DFT-LDA predicts that the (101) surface of PtAu5Ag4 (space group P4/mmm) (11.3 Å film) (remark: doubtful: it includes the strain energy of another functional's geometry) has a surface energy of 1.75 J/m².

HSE12+SOC predicts that AlScGe(100) (space group C2/m) (12.3 Å film) (remark: doubtful: it includes the strain energy of another functional's geometry) has a surface energy of 1.06 J/m².